Crystal & Space group & Case & Functional & Remark & Result \\
\hline
Si3N4 on the polar planes of Al0.25Ga0.75N & - & N atom (bonded to 1 H at 1.03 Å, 2 Si at 1.90 to 1.91 Å and 1 Ga at 2.12 Å; 4.0 Å from the defect's centre; 1.4 Å into the amorphous Si3N4 from the interface at the metal face (0001) of Al0.25Ga0.75N) at a Ga dangling bond (backed by three N) (charge +1; 1.1 Å into the Al0.25Ga0.75N from the interface at the metal face (0001) of Al0.25Ga0.75N) in a stack & HSE06 ΔSCF & atoms' shifts narrowly missed their lab check; one small model of the interface; includes this model's interface dipole & N 1s core-level shift (CLS) from the mean binding energy inside the Al0.25Ga0.75N in the absence of the defect 2.15 eV \\
AlH(CH3)2 adsorbed on the Al-terminated Al3Ti(110) surface pre-covered by 15.0 F nm⁻² & - & lateral cell area: 1.4 nm² & rev-vdW-DF2 & the surface itself rearranges; an adsorbed state may be short-lived; the layer has a lower arrangement that the search missed; may include a further rebuilding of the surface & net atoms-in-molecules (AIM) charge of the adsorbate 0.11 e; ΔWF on adsorption -0.04 eV; top harmonic vibrational frequency of the adsorbed species 3037 cm^-1 \\
Ge-substituted AlSb (F-43m, 3.12% Ge occupancy on the Al site, 5.4×10²⁰ cm⁻³) & - & periodic impurity array (q = 0), undoped r2SCAN+rVV10 latt. params., w/o SOC & TASK on r²SCAN geometries & not checked against measurements & calculated center of gravity of the majority-spin in-gap impurity band relative to the valence-band maximum 1.35 eV; calculated minimum energy E_min of the impurity-derived majority-spin gap states (vs. VBM) 1.02 eV; calculated E_top − E_VBM of the majority-spin in-gap impurity band 1.44 eV; occupancy of the majority-spin in-gap impurity band 94 %; percentage germanium character of the dopant-induced in-gap band in the majority spin channel 21 %; weight of the majority-spin in-gap impurity band on the neighbors of Ge 53 % \\
trigonal CW2 & P-31m, No. 162 & Ge interstitial & PBEsol on r²SCAN geometries & not checked against measurements & E_sol(Ge) vs. bulk Ge 4.97 eV \\
fluorinated In2O3(111) surface of the bixbyite phase at a F coverage of 3.4 nm⁻² & - & ligand transfer F* + HBr → Br* + HF, which hands Br to a top In atom (originally bonded to 3 O and 3 F), A = 1.78 nm² per surface cell & r²SCAN+rVV10 & not checked against measurements & ΔE_r from isolated reactants to desorbed products -0.57 eV; energy of the adsorbed products relative to the separated reactants, before desorption -1.22 eV; product desorption energy 0.65 eV \\
hydrogen loss from adsorbed SiHOCH(CH3)2 (SiHOCH(CH3)2* → SiOCH(CH3)2* + H*) on the Si/Ti-terminated C54-TiSi2(131) slab with bulk axes a < b < c & - & - & r²SCAN+rVV10//rev-vdW-DF2 & not checked against measurements & energy of reaction with all species adsorbed separately 0.10 eV \\
homogeneous gas-phase protolytic reaction between SnCl2F2 and HF producing SnClF3 and HCl & - & - & ωB97M-V//ωB97X-D3(BJ) & - & Eckart κ(T) for the highest transition state at T = 100 °C 1.3; Eckart κ(T) for the highest transition state at T = 200 °C 1.2; Eckart κ(T) for the highest transition state at T = 300 °C 1.1; Eckart κ(T) for the highest transition state at T = 400 °C 1.1 \\
pristine Ge(100) in the p(2×2) buckled-dimer reconstruction after an uptake of 1.6 HCl nm⁻² & - & recoil ejection of H from the surface, H knocked outward at 0° to the surface normal, starting 0.51 Å below the highest atom, 1 H-Ge bond to the substrate, 1.28 nm² supercell at 0 K & PBEsol on r²SCAN geometries & the same calculation in r2SCAN missed its lab check on differences between elements' cohesive energies & unrelaxed removal energy of neutral H (all atoms fixed) 3.12 eV \\
tetragonal N5Ta4 & I4/m, No. 87 & H at a vacancy trap on the Ta sublattice, H coordination: 1 N, incl. E_f(V_Ta) vs. elemental Ta, H source: H2 gas & r2SCAN meta-GGA & not checked against measurements & solution energy E_sol excluding zero-point energy 1.95 eV; ZPE-corrected solution energy 2.11 eV \\
ZrSi2 & Cmcm & free-standing 0.83 nm diameter [100] nanowire, 12 atoms per repeat, as Zr4Si8, 300 K, current along the wire & PBEsol on rescaled r²SCAN geometries & not checked against measurements; partly reconstructed from the ideal cut & ballistic Landauer conductance 2.17 G₀; Sharvin conductance per unit area 0.314 ×10¹⁵ S/m²; ballistic conductance per unit area relative to bulk 0.924; σ/σ_bulk (same constant τ) 0.486 \\
wurtzite CdSe & - & Sr-on-Cd substitution & DD-RSH-CAM & this charge state isn't settled & shortest Sr–Se bond length, q = 0 2.88 Å; off-center displacement of Sr (charge state 0) 0.11 Å \\
Si0.5Ge0.5(100), with OH on each dimer's Si and H on its Ge, on alternate sides of the row & - & band of the Si-O stretch of OH bonded to Si (mixed with the bend of OH bonded to Si; motion of the slab's own bonds; the higher in wavenumber of 2 such; 2 modes per cell) at the reacting site before the step O-H* + SiMe3(NMe2) → O-SiMe3* + HNMe2, 1.2 nm² cell & rev-vdW-DF2 & not checked against measurements; one random arrangement of the alloy & surface-normal component of the infrared intensity per cell 8.3 km/mol \\
β-Si3N4(0001) with 6.0 NH2 and 6.0 NH per nm² & - & N atom (in C4H12N2Si; bonded to 2 C and Si; accepting an H bond from N; one of 2 alike) of the adsorbed product of the step N-SiH(NMe2)2* + H → N-Si(NMe2)2* + H2 (earlier: SiH(NMe2)3 binds at N-H and loses NMe2 as HNMe2), coverage 0.67 per nm² & r²SCAN ΔSCF on r²SCAN+rVV10 geometries & its lab check passed, but had no case like this; the product may have lower forms & N 1s binding energy (referenced to the vacuum level of the adsorbate-free surface, calibrated to one measured line) 402.69 eV; ΔE_B(N 1s) relative to the substrate line 2.27 eV; N 1s initial-state shift vs. the substrate line 1.61 eV; final-state term of ΔE_B(N 1s) relative to the substrate peak 0.66 eV \\
HfO4Zr & Pc, No. 7 & defect pair of a Mg-on-Hf substitution and a La-on-Hf substitution, polar orthorhombic phase, Hf and Zr in alternate (001) planes, charge 0, spin 1/2, about C1 symmetry, nucleus: O with 2 Hf at 2.08 to 2.14 Å, 1 O at 2.15 Å and 1 Zr at 2.22 Å, 2.15 Å from the atom with the most spin & HSE06 hybrid DFT & a lower, rearranged state exists & oxygen-17 hyperfine interaction tensor eigenvalue closest to zero -2.89 MHz; ¹⁷O principal hyperfine coupling constant (middle by magnitude) -3.42 MHz; ¹⁷O A-tensor eigenvalue of largest magnitude -182 MHz; core contribution to the ¹⁷O Fermi contact term 51.1 MHz \\
CH3CHOH adsorbed on the (0001) face of ruthenium already covered with 1.9 cyclopentadienyl ligands per square nanometer & - & lateral cell area: 1.59 nm² & r²SCAN+rVV10//rev-vdW-DF2 & the same calculation in rev-vdW-DF2 missed its lab check on clean surfaces; the clean surface's cell may differ in width & adsorption energy penalty vs. the clean surface (positive = weaker binding) 0.27 eV \\
reaction Ir(EtCp)(CO)2* → Ir(CO)2* + (EtCp)* on Ir(111) precovered with 5.6 NH per nm² & - & lateral cell area: 1.61 nm² & RPBE//rev-vdW-DF2 & the layer rearranges into a higher form than its reference, and a lower one may exist; an adsorbate's ring lies on the surface, and has nearly left its metal; the layer has a lower arrangement that the search missed; the barrier may be too high, as the path starts above the reactants' lowest state; the search may have missed a lower arrangement of the layer; no saddle, and the path may rise further & peak energy of the proposed reaction pathway with respect to the adsorbed reactant 0.61 eV \\
amorphous SiO2 between Mo(110) electrodes with 1.8 more O per nm² & - & Mo atom (bonded to 1 C at 2.20 Å, 1 Si at 2.58 Å and 8 Mo at 2.58 to 3.19 Å; bonded to the added C; in the electrode's outer plane) at C on O's site (1.4 Å outside the electrode's outer plane) in a stack & LAK ΔSCF on r²SCAN geometries & atoms' shifts narrowly missed their lab check; one small model of the interface; the stack has a lower, rebuilt form & Mo 3d core-level shift relative to the same atom in the defect-free structure -0.22 eV \\
amorphous InGaO_x (In/Ga = 1/2) & - & O atom (bonded to 2 In and 2 Ga; 3.34 Å from the defect) at interstitial H (charge -1; as a hydroxyl; nearest metals Ga at 2.3 Å, In at 2.5 Å, In at 2.5 Å, In at 2.8 Å and Ga at 3.1 Å) & LAK on r²SCAN geometries & such values missed their lab check; a learned potential made the glass; metals trap two of the electrons, and in HSE06 such forms are almost never as stable as charge +1; includes a lasting rearrangement of the glass; the sign means little, as η is near 1 & C_Q (e²qQ/h) of ¹⁷O -1.90 MHz \\
a-Si2N2O with surface densities of 1.7 NH2, 3.4 OH and 3.4 NH per nm² & - & recoil ejection of H from the surface, hydrogen at the very top of the slab, attached through 1 H–N bond, recoiling perpendicularly outward, 0 K, 1.18 nm² cell & r2SCAN meta-GGA & a learned potential made the glass & H–N distance (bond to the surface, before recoil) 1.01 Å; Bader effective charge of the struck hydrogen atom before momentum transfer 0.42 e; mean Bader charge on the bonded N neighbors before the kick -1.63 e \\
clean Si(111)-(2×2) adatom–rest-atom surface & - & O atom (bonded to C, and to Si of the surface) of intact adsorbed acetic acid, adsorbed at a surface density of 0.65 × 10¹⁴ per cm² & PBEsol ΔSCF on r²SCAN+rVV10 geometries & not checked against measurements; the real surface's full reconstruction is left out; at best metastable, as a reacted form is lower; a bond of the surface opens & O 1s core-level shift (CLS) from the line of O bound to C in gas-phase AcOH -2.00 eV \\
monoclinic HfO2(-111), initially bare, with O replaced by 2 Br at 5.3 per nm² & - & recoil ejection of HfBr2 from the surface, outward-normal kick to the whole HfBr2 group, 3 Hf-Br and 1 Hf-O bonds to the surface, Hf 2.07 Å below the highest atom, 1.31 nm² cell, 0 K & RPBE on r²SCAN geometries & not checked against measurements & energy cost of removing a neutral HfBr2 group with both fragment and surface held rigid 9.63 eV \\
Cu substituting for Ni at the Σ5 (210)[001] symmetric tilt grain boundary in fluorite NiSi2 & - & one solute atom per 1.30 nm² & r2SCAN meta-GGA & not checked against measurements; the fracture surfaces are metastable; the cut leaves faces that lie above the crystal's plain ones & Rice-Wang change in work of separation per solute atom, solute at its most stable site on either fracture surface (negative if embrittling) -0.58 eV; Δ(2γ_int), solute at its most stable site on either fracture surface -0.07 J m-2; surface segregation energy from a substitutional site in bulk NiSi2, solute at its most stable site on either fracture surface (negative if bound) -1.85 eV \\
paratellurite (O2Te) & - & Gd-on-Te substitution & r²SCAN with HSE06 band edges & the host's gap may be too narrow; the carriers probably lie mostly on the host's atoms; this method missed its lab check; 4f levels left out & (2+/+) CTL above the VBM 0.78 eV; (2+/+) CTL below the CBM 3.38 eV; (+/-) CTL above the VBM 1.00 eV; (+/-) CTL below the CBM 3.16 eV \\
As_2O≡Ga• near Al2O3 on cation-terminated In0.5Ga0.5As(001) & - & 0.5 Å into the In0.5Ga0.5As from interface 1, the upper cation-terminated (001) face of In0.5Ga0.5As against Al2O3, total charge 0, reaction: Ga-H + H2O → Ga-OH + H2 & HSE06 + transition-state theory with a kT/h prefactor & one path at one site in one model; not checked against measurements & lg(k_f/s⁻¹), ZPE-corrected, at 125 °C -0.9; lg(k_f/s⁻¹), ZPE-corrected, at 400 °C 5.0 \\